DFT results

PBE0 gives Ag₂HgSiS₄ (Pmn2₁) (-1.5% biaxial strain in the (001) plane) a computed band gap of 2.4 eV.
HSE03 gives Mn₅Si₂Al (I4/mmm) (remark: doubtful: it relaxed to a cell whose proportions differ from the given one's by over 8%) a computed band gap of 0.0 eV.
r²SCAN predicts that CsKP₃ (Fmmm) has a computed band gap of 1.0 eV.
r2SCAN+SOC predicts that CuAuSn (I4/mmm) (+2% biaxial strain in the (001) plane) has a computed band gap of 0.0 eV.
HSE06 predicts that rorisite (CaFCl) (P4/nmm) (-1.2% biaxial strain in the (001) plane) has a computed band gap of 7.3 eV.
BLYP gives Ni₄AgAl₃ (P4/mmm) a computed band gap of 0.0 eV.
LDA predicts that TlCaSbCl6 (P312) (remark: doubtful: it relaxed to a cell whose proportions differ from the given one's by over 8%) has a computed band gap of 2.8 eV.
PBEsol gives In₂Ga₃As₃Sb₂ (R3m) (+1.5% uniaxial strain along [0001]) a computed band gap of 0.0 eV.
HSE06 predicts that Ba₂Mg₂Sb₃ (C2/m) (-0.5% uniaxial strain along [001]) has a computed band gap of 0.8 eV.
HSE06+D3(BJ) gives As₂S₂Se (R3̄m) a computed band gap of 1.2 eV. Experiment gives As2S2Se (amorphous) an optical gap of 1.79 eV (298 K, photon energy where absorption coefficient is about 8 cm-1, optical transmission).
HSE06+D3 predicts that C20H10N2 (P-1) (at 2 GPa) has a computed band gap of 1.4 eV.
HSE03 gives Ca6In2O (Fm-3m) (-1% biaxial strain in the (110) plane) a computed band gap of 0.0 eV.